Computed values

| Crystal | Symmetry | System | Theory | Remark | Result |
|---|---|---|---|---|---|
| non-crystalline SiO2 with 4.1 surface OH groups per square nanometer | - | reaction O-H* + MoF6 → O-MoF5* + HF at a full inhibitor layer of ethanol (bound by EtOH + OH* → C2H5O* + H2O; 3.4 per nm²), less one molecule per cell,, simulation cell cross-section 1.45 nm² | rev-vdW-DF2//r²SCAN+rVV10 | not checked against measurements; one patch of a glass that a learned potential made; the slab has a lower form | apparent activation energy relative to the separated reactants 0.43 eV; surface reaction barrier starting from the adsorbed state 0.70 eV; final-state energy with products adsorbed, relative to reactants at infinite separation 0.35 eV; reaction energy from the separated reactants to the separated products 0.00 eV |
| gas-phase ion-pair formation e⁻ + VMe → V⁺ + CH3⁻ + e⁻ | - | - | B2GP-PLYP-D3(BJ)//ωB97X-D3(BJ) | not checked against measurements | thermochemical threshold E_th(0 K) 8.81 eV |
| amorphous indium gallium oxide with an atomic In:Ga ratio of 1:2 | - | O atom (bonded to 2 In and 1 Ga; 3.87 Å from the defect) at an O vacancy (charge 0; the missing O was bonded to 1 In and 2 Ga; nearest metals Ga at 1.6 Å, Ga at 1.8 Å, In at 2.2 Å, Ga at 3.2 Å and Ga at 3.5 Å) | HSE06 on r²SCAN geometries | such values missed their lab check; a learned potential made the glass | nuclear quadrupole coupling constant C_Q of ¹⁷O 6.07 MHz |
| reaction CH3CHNCH3* → CH3CNCH3* + H* on Ru/Si-terminated CsCl-type RuSi(110) | - | - | RPBE//rev-vdW-DF2 | not checked against measurements | reaction energy for separately adsorbed reactants and products 0.14 eV |
| O2 as a molecular interstitial in an amorphous oxide with cation composition In:Ga = 1:1 | - | void-adjacent site where it sits as triplet O2 in charge state 0, neither O bonded to a metal, E_F at the CBM, relative to O2 gas | HISS | a learned potential made the glass; not checked against measurements, and a related check on crystals missed; without dispersion; one site in one model | formation energy in charge state 0 0.67 eV; formation energy in charge state -1 -0.21 eV |
| the gas-phase dissociative ionization e⁻ + MgCl(OiPr) → MgCl⁺ + OiPr + 2 e⁻ | - | - | ωB97M-V//ωB97X-D3(BJ) | not checked against measurements | thermochemical threshold E_th(0 K) 11.74 eV |
| the gas-phase reaction CH2CHCHO → CH2CH + HCO | - | - | r²SCAN+rVV10//PBE0-D3(BJ) | not checked against measurements | enthalpy change for the reaction at 298 K 384.2 kJ/mol |
| thiospinel CuIr2S4 | Fd-3m | r2SCAN structure | r²SCAN + spin-orbit coupling | - | ρλ at constant λ 26.9 ×10⁻¹⁶ Ω m² |
| fluorinated m-HfO2(-111) at a coverage of 18.3 F atoms nm⁻² | - | C atom (in CH3; bonded to 3 H, and to Hf of the surface) of reacted InMe3 (split into C2H6In (on F) and CH3 (on Hf)), adsorption density 0.76 nm⁻² | r²SCAN+rVV10 | the surface is metastable, as it has a lower form; other products may be lower | min. C-H bond distance 1.09 angstrom; longest C–H bond 1.10 angstrom; length of the C-Hf bond to the substrate 2.19 angstrom; vertical distance above the highest heavy atom of the adsorbate-free surface 1.8 angstrom |
| gas-phase reaction In(acac)3 + H2O → In(OH)(acac)2 + Hacac | - | acac: acetylacetonato | PBE0-D3(BJ) | not checked against measurements | ΔH(298 K) of reaction 74.8 kJ/mol; reaction entropy ΔS_r (298 K, 1 bar) 65 J/(mol K) |
| SrPd2Si2 | I4/mmm, No. 139 | r2SCAN-optimized geometry | LAK | - | ρλ along the a axis at constant λ 10.8 ×10⁻¹⁶ Ω m²; c-axis ρ₀λ figure of merit in the constant-mean-free-path approximation 11.7 ×10⁻¹⁶ Ω m²; ρ×λ figure of merit (constant mean free path, from the isotropic average of the conductivity tensor) 11.1 ×10⁻¹⁶ Ω m² |
| Hf0.5Zr0.5O2 in the monoclinic P21/c structure, Al content 6.25% of cation sites, oxygen-vacancy content 1.56% compensating and 1.56% uncompensated, per oxygen site | - | zero external stress, random alloy modelled by one Hf15Zr15Al2O62 SQS | r2SCAN | not checked against measurements | calculated E_gap (counting any defect levels) 1.32 eV |